First-principles data

1. Os2OBr8 in C2/m: r²SCAN+rVV10 volume 28.4 Å³/atom
2. rhombohedral Ni3Mn2V(PO4)6 in R3: r²SCAN+U volume 11.9 Å³/atom